Simulation summary

1. Rb3OsS4 (I4/mmm, tetragonal): hybrid DFT (HSE06) (remark: doubtful: it includes the strain energy of another functional's geometry) E_form -0.54 eV/atom
2. WTi2Si2C5 (R3m, rhombohedral): SG4 (remark: doubtful: it includes the strain energy of another functional's geometry) E_form 0.08 eV/atom
3. ordered Mg0.25Hg0.75S (R3m, rhombohedral): BLYP+D3(BJ) E_form -0.73 eV/atom
4. HfRh4In2Si (P4/mmm, tetragonal): DFT (r2SCAN) E_form -0.65 eV/atom
5. TiFe5B2 (Immm): DFT (PBEsol) E_form -0.29 eV/atom
6. CdTi2Mo (P4/mmm, tetragonal): MS-B86bl E_form -0.14 eV/atom
7. As2S5 (arsenic pentasulfide) (C2/m, monoclinic): optB88-vdW (remark: doubtful: it includes the strain energy of another functional's geometry) E_form -0.23 eV/atom; vs expt.: As2S5 (amorphous): formation enthalpy -146 kJ/mol, or -0.216 eV/atom (298.15 K)
8. Pt4Ge (P-1): DFT (PBEsol) E_form -0.21 eV/atom